CdBeSi$_2$P$_4$ [I-4] by PET-OMat-S (machine-learned potential) → Hill-averaged shear modulus G$_H$ 49.98 GPa, Young's modulus E in the Hill approximation 124.7 GPa, elastic constant C$_{11}$ 130.5 GPa, elastic constant C$_{12}$ 57.09 GPa, elastic constant C$_{13}$ 59.94 GPa, elastic constant C$_{33}$ 125.9 GPa
BaRbAs [F-43m] by PBEsol → Hill-averaged shear modulus G$_H$ 9.32 GPa, Young's modulus E in the Hill approximation 24.59 GPa, elastic constant C$_{11}$ 41.94 GPa, elastic constant C$_{12}$ 12.96 GPa, elastic constant C$_{44}$ 6.89 GPa
SnY$_4$N$_2$S [P-6m2] by PET-MAD-S 1.6 (machine-learned potential) → Hill-averaged shear modulus G$_H$ 69.03 GPa, Young's modulus E in the Hill approximation 168.8 GPa, elastic constant C$_{11}$ 181.7 GPa, elastic constant C$_{12}$ 60.37 GPa, elastic constant C$_{13}$ 55.35 GPa, elastic constant C$_{33}$ 209.3 GPa
VCu3 [Fm-3m] by SevenNet-l3i5 (machine-learned potential) → Hill-averaged shear modulus G$_H$ 39.36 GPa, Young's modulus E in the Hill approximation 108.8 GPa, polycrystalline Poisson's ratio ν (Hill average) 0.382
Sc2GaAlN4 [P3m1] by PET-OMAD-S (machine-learned potential) → Hill-averaged shear modulus G$_H$ 60.35 GPa, Young's modulus E in the Hill approximation 160.7 GPa, elastic constant C$_{11}$ 252.3 GPa, elastic constant C$_{12}$ 115.3 GPa, elastic constant C$_{13}$ 122.2 GPa, elastic constant C$_{33}$ 210.8 GPa
Ga$_2$IClBr$_4$ [P1] by PET-OMat-S+D3(BJ) (machine-learned potential) → Hill-averaged shear modulus G$_H$ 8.61 GPa, Young's modulus E in the Hill approximation 21.95 GPa, polycrystalline Poisson's ratio ν (Hill average) 0.275
CaAuLi [Imm2] by PET-OMAD-S (machine-learned potential) → Hill-averaged shear modulus G$_H$ 17.05 GPa, Young's modulus E in the Hill approximation 44.97 GPa, polycrystalline Poisson's ratio ν (Hill average) 0.319, longitudinal wave speed c$_L$ in a polycrystal 3.172 km s⁻¹, v$_t$ (polycrystal) 1.636 km s⁻¹, θ$_D$^el 197.0 K
NaBiZr2O6 [R3] by SevenNet-0 (machine-learned potential) → Hill-averaged shear modulus G$_H$ 53.54 GPa, Young's modulus E in the Hill approximation 135.8 GPa, elastic constant C$_{11}$ 188.7 GPa, elastic constant C$_{12}$ 77.34 GPa, elastic constant C$_{13}$ 56.00 GPa, elastic constant C$_{33}$ 138.3 GPa
CdZn4Te5 [Imm2] by Stillinger-Weber (force field) → Hill-averaged shear modulus G$_H$ 20.50 GPa, Young's modulus E in the Hill approximation 54.22 GPa, polycrystalline Poisson's ratio ν (Hill average) 0.322, longitudinal wave speed c$_L$ in a polycrystal 3.699 km s⁻¹, v$_t$ (polycrystal) 1.895 km s⁻¹, θ$_D$^el 204.7 K
CsGeSbBr$_6$ [P312] by MACE-MPA-0 (machine-learned potential) → Hill-averaged shear modulus G$_H$ 4.15 GPa, Young's modulus E in the Hill approximation 11.04 GPa, elastic constant C$_{11}$ 17.35 GPa, elastic constant C$_{12}$ 9.22 GPa, elastic constant C$_{13}$ 7.10 GPa, elastic constant C$_{33}$ 16.28 GPa
LiFeZr2O6 [R3] by MACE-MPA-0 (machine-learned potential) → Hill-averaged shear modulus G$_H$ 54.86 GPa, Young's modulus E in the Hill approximation 144.0 GPa, elastic constant C$_{11}$ 228.2 GPa, elastic constant C$_{12}$ 106.4 GPa, elastic constant C$_{13}$ 71.51 GPa, elastic constant C$_{33}$ 205.9 GPa
Al$_3$Rh [Pm-3n] by PET-OMAD-S (machine-learned potential) → Hill-averaged shear modulus G$_H$ 80.69 GPa, Young's modulus E in the Hill approximation 201.7 GPa, elastic constant C$_{11}$ 273.9 GPa, elastic constant C$_{12}$ 64.58 GPa, elastic constant C$_{44}$ 67.74 GPa, polycrystalline Poisson's ratio ν (Hill average) 0.250
Sc$_2$SbAs [R-3m] by PET-OMAD-S (machine-learned potential) → Hill-averaged shear modulus G$_H$ 40.74 GPa, Young's modulus E in the Hill approximation 103.9 GPa, elastic constant C$_{11}$ 124.3 GPa, elastic constant C$_{12}$ 41.45 GPa, elastic constant C$_{13}$ 62.75 GPa, elastic constant C$_{33}$ 112.3 GPa
SrLiSF [P4/nmm] by PET-MAD-S 1.6 (machine-learned potential) → Hill-averaged shear modulus G$_H$ 34.52 GPa, Young's modulus E in the Hill approximation 85.29 GPa, elastic constant C$_{11}$ 118.4 GPa, elastic constant C$_{12}$ 18.92 GPa, elastic constant C$_{13}$ 33.21 GPa, elastic constant C$_{33}$ 79.58 GPa
TaLaN$_2$O [Ima2] by SevenNet-0 (machine-learned potential) (remark: doubtful) → Hill-averaged shear modulus G$_H$ 75.57 GPa, Young's modulus E in the Hill approximation 200.7 GPa, polycrystalline Poisson's ratio ν (Hill average) 0.328, longitudinal wave speed c$_L$ in a polycrystal 5.718 km s⁻¹, v$_t$ (polycrystal) 2.894 km s⁻¹, θ$_D$^el 406.7 K
In2Ga3P2Bi3 [R3m] by PET-OMAD-S (machine-learned potential) → Hill-averaged shear modulus G$_H$ 18.61 GPa, Young's modulus E in the Hill approximation 49.22 GPa, elastic constant C$_{11}$ 70.25 GPa, elastic constant C$_{12}$ 33.48 GPa, elastic constant C$_{13}$ 29.68 GPa, elastic constant C$_{33}$ 90.50 GPa
Ba2Ag2S2Se [C2/m] by N12 → Hill-averaged shear modulus G$_H$ 16.53 GPa, Young's modulus E in the Hill approximation 40.76 GPa, polycrystalline Poisson's ratio ν (Hill average) 0.233, longitudinal wave speed c$_L$ in a polycrystal 2.976 km s⁻¹, v$_t$ (polycrystal) 1.756 km s⁻¹
Sr$_2$Ra$_4$Se$_3$S$_3$ [C2] by PET-MAD-S 1.6+D3(BJ) (machine-learned potential) → Hill-averaged shear modulus G$_H$ 22.70 GPa, Young's modulus E in the Hill approximation 58.33 GPa, frequency of the highest optical mode at Γ in the computed cell 225.9 1/cm, energy of mixing ΔE$_{mix}$ (reference states: Ra$_2$SrS$_3$ and Ra$_2$SrSe$_3$, both in space group Immm) 8.578 meV per atom, polycrystalline Poisson's ratio ν (Hill average) 0.285, longitudinal wave speed c$_L$ in a polycrystal 3.639 km s⁻¹
CuIr$_2$Ti [I4/mmm] by PET-OMat-S (machine-learned potential) → Hill-averaged shear modulus G$_H$ 75.77 GPa, Young's modulus E in the Hill approximation 204.1 GPa, elastic constant C$_{11}$ 295.2 GPa, elastic constant C$_{12}$ 164.6 GPa, elastic constant C$_{13}$ 205.5 GPa, elastic constant C$_{33}$ 251.9 GPa
YAuO2 [R-3m] by MACE-MPA-0 (machine-learned potential) → Hill-averaged shear modulus G$_H$ 33.92 GPa, Young's modulus E in the Hill approximation 92.85 GPa, elastic constant C$_{11}$ 175.5 GPa, elastic constant C$_{12}$ 79.05 GPa, elastic constant C$_{13}$ 83.17 GPa, elastic constant C$_{33}$ 226.4 GPa
Hf$_2$Se$_4$BrCl$_3$ [P1] by PET-OMAD-S+D3(BJ) (machine-learned potential) → Hill-averaged shear modulus G$_H$ 17.79 GPa, Young's modulus E in the Hill approximation 45.13 GPa, frequency of the highest optical mode at Γ in the computed cell 312.5 1/cm, energy of mixing ΔE$_{mix}$ (reference states: HfSe$_2$Cl$_2$ and HfSe$_2$Br$_2$, both in space group P-1) 1.320 meV per atom, polycrystalline Poisson's ratio ν (Hill average) 0.268
MoTi$_3$ [Immm] by PET-MAD-S 1.6 (machine-learned potential) → Hill-averaged shear modulus G$_H$ 50.03 GPa, Young's modulus E in the Hill approximation 133.8 GPa, polycrystalline Poisson's ratio ν (Hill average) 0.337, longitudinal wave speed c$_L$ in a polycrystal 5.872 km s⁻¹, v$_t$ (polycrystal) 2.911 km s⁻¹, θ$_D$^el 379.4 K; vs experiment: Ti0.75Mo0.25 (alloy, bcc (β), Im-3m): Debye temperature = 320 K (calorimetric, low-temperature specific heat)
Hg$_4$SSe$_2$Te [I-42m] by PET-MAD-S 1.6+D3(BJ) (machine-learned potential) → Hill-averaged shear modulus G$_H$ 12.09 GPa, Young's modulus E in the Hill approximation 33.51 GPa, elastic constant C$_{11}$ 56.72 GPa, elastic constant C$_{12}$ 44.40 GPa, elastic constant C$_{13}$ 44.82 GPa, elastic constant C$_{33}$ 56.76 GPa
LaBa$_3$O$_4$ [I4/mmm] by MACE-MPA-0 (machine-learned potential) → Hill-averaged shear modulus G$_H$ 32.02 GPa, Young's modulus E in the Hill approximation 81.69 GPa, elastic constant C$_{11}$ 93.98 GPa, elastic constant C$_{12}$ 40.62 GPa, elastic constant C$_{13}$ 45.13 GPa, elastic constant C$_{33}$ 96.90 GPa
Ti$_4$P$_5$ [I4/m] by PET-OMat-S (machine-learned potential) → Hill-averaged shear modulus G$_H$ 59.22 GPa, Young's modulus E in the Hill approximation 148.5 GPa, elastic constant C$_{11}$ 199.7 GPa, elastic constant C$_{12}$ 52.10 GPa, elastic constant C$_{13}$ 30.62 GPa, elastic constant C$_{33}$ 285.8 GPa
HfAg$_2$Cs$_2$Se$_3$S [P1] by PBEsol → Hill-averaged shear modulus G$_H$ 14.02 GPa, Young's modulus E in the Hill approximation 35.37 GPa, frequency of the highest optical mode at Γ in the computed cell 349.2 1/cm, energy of mixing ΔE$_{mix}$ (reference states: Cs$_2$Ag$_2$HfSe$_4$ and Cs$_2$Ag$_2$HfS$_4$, both in space group C222) 0.653 meV per atom, polycrystalline Poisson's ratio ν (Hill average) 0.262, longitudinal wave speed c$_L$ in a polycrystal 2.747 km s⁻¹
Zn$_4$MgS$_4$Te [P1] by SevenNet-l3i5 (machine-learned potential) → Hill-averaged shear modulus G$_H$ 22.94 GPa, Young's modulus E in the Hill approximation 61.03 GPa, frequency of the highest optical mode at Γ in the computed cell 335.4 1/cm, energy of mixing ΔE$_{mix}$ (reference states: Zn$_5$S$_4$Te and Mg$_5$S$_4$Te, both in space group I-4) 6.061 meV per atom, polycrystalline Poisson's ratio ν (Hill average) 0.330, longitudinal wave speed c$_L$ in a polycrystal 4.761 km s⁻¹
Ir3Si [I4/mcm] by PET-OMAD-S (machine-learned potential) → Hill-averaged shear modulus G$_H$ 131.4 GPa, Young's modulus E in the Hill approximation 344.8 GPa, elastic constant C$_{11}$ 503.2 GPa, elastic constant C$_{12}$ 194.5 GPa, elastic constant C$_{13}$ 205.3 GPa, elastic constant C$_{33}$ 533.6 GPa
PbZrBa$_2$O$_6$ [Fm-3m] by PBEsol → Hill-averaged shear modulus G$_H$ 78.86 GPa, Young's modulus E in the Hill approximation 199.6 GPa, frequency of the highest optical mode at Γ in the computed cell 746.3 1/cm, polycrystalline Poisson's ratio ν (Hill average) 0.266, longitudinal wave speed c$_L$ in a polycrystal 5.787 km s⁻¹, v$_t$ (polycrystal) 3.270 km s⁻¹
Ag$_5$Ni [Cmmm] by EAM (force field) → Hill-averaged shear modulus G$_H$ 36.92 GPa, Young's modulus E in the Hill approximation 100.0 GPa, polycrystalline Poisson's ratio ν (Hill average) 0.354, longitudinal wave speed c$_L$ in a polycrystal 4.012 km s⁻¹, v$_t$ (polycrystal) 1.905 km s⁻¹, θ$_D$^el 251.8 K
cubic perovskite SnMgO$_3$ by PBEsol → Hill-averaged shear modulus G$_H$ 73.58 GPa, Young's modulus E in the Hill approximation 192.4 GPa, elastic constant C$_{11}$ 321.2 GPa, elastic constant C$_{12}$ 89.21 GPa, elastic constant C$_{44}$ 53.80 GPa
PdRb$_2$SSe [Imm2] by PET-OMat-S (machine-learned potential) → Hill-averaged shear modulus G$_H$ 13.91 GPa, Young's modulus E in the Hill approximation 35.84 GPa, polycrystalline Poisson's ratio ν (Hill average) 0.288, longitudinal wave speed c$_L$ in a polycrystal 3.234 km s⁻¹, v$_t$ (polycrystal) 1.764 km s⁻¹, θ$_D$^el 191.0 K